{"compound": "a-HfO2 slab with 6.7 surface OH per nm²", "system": "reaction O-H* + SiMe2(nOct)(NMe2) → O-SiMe2(nOct)* + HNMe2 (SiMe2(nOct)(NMe2) = (dimethylamino)dimethyl(octyl)silane), 2.39 nm² cell, gas at 10 Pa", "method": "transition-state theory on rev-vdW-DF2//r²SCAN+rVV10", "remark": "not checked against measurements; one patch of a glass that a learned potential made", "Arrhenius activation energy for desorption of the gaseous product at 250 °C [eV]": 0.46, "log10 of the rate coefficient for desorption of the gaseous product in s⁻¹ at 250 °C": 11.8}
{"compound": "TiN(111), with a full layer of O in the places of the next N, and H on one O in three, carrying the product of O-H* + CoCp(CO)2 → O-Co(CO)2* + CpH", "system": "reaction Co(CO)2* + H2 → Co(CO)(H2)* + CO, 0.93 nm² cell", "method": "rev-vdW-DF2//r²SCAN+rVV10", "remark": "not checked against measurements; includes a rearrangement of the surface; the precursor's own reaction is doubtful", "transition-state energy relative to the adsorbed state [eV]": 1.07}
{"compound": "methylated amorphous SiO2 (a model of SiOCH), with 2.8 Si-CH3 and 1.4 OH per nm²", "system": "reaction O-H* + NiCp2 → O-Ni(C5H5)* + CpH (NiCp2 = bis(cyclopentadienyl)nickel) at a full inhibitor layer of (dimethylamino)trimethylsilane (bound by SiMe3(NMe2) + H* → SiC3H9* + C2H7N; 0.7 per nm²), 1.45 nm² cell", "method": "HSE06-D3(BJ)//r²SCAN+rVV10", "remark": "not checked against measurements; one patch of a glass that a learned potential made; the slab may have a lower form", "apparent activation energy relative to the separated reactants [eV]": 1.16, "transition-state energy relative to the adsorbed state [eV]": 1.82, "ΔETS, inhibited minus uninhibited surface, each at its best site [eV]": 0.97, "reaction energy with the products still adsorbed, referenced to the separated reactants [eV]": 0.60, "energy of the separated products relative to the separated reactants [eV]": 0.77}
{"compound": "W(110) (clean surface)", "system": "reaction W-[C4H11Si]* + MoCl5 → W-MoCl4* + [C4H11Si]Cl at a full inhibitor layer of butylsilane (bound by SiH3(nBu) → SiC4H11* + ½ H2; 4.7 per nm²), 1.48 nm² cell, gas at 10 Pa", "method": "transition-state theory on rev-vdW-DF2//r²SCAN+rVV10", "remark": "not checked against measurements; from a constrained structure, not a true saddle; the top is only an upper limit; the top may be a constrained point on the way into the layer; with estimated vibrations", "log10 of the reaction probability per impingement at T = 400 °C": -6.3}